Calculated properties

Task: estimate the r2SCAN on r2SCAN+rVV10 geometries result for a surface Ta atom (bonded to 3 N, and to 2 F of the adsorbate; 0.1 Å above the adsorbate-free surface's top heavy atom) beside reacted MoF6 (split into F4Mo (on Ta) and 2 × F (on Ta)) on bare θ-TaN(0001), ending in Ta (coverage 1.12 per nm²) (remark: the surface is metastable, as it has a lower form; other products may be lower).
Answer: ground-state Bader charge of Ta 1.23 e and net Bader charge of the core-ionized tantalum atom, core-hole charge included 0.67 e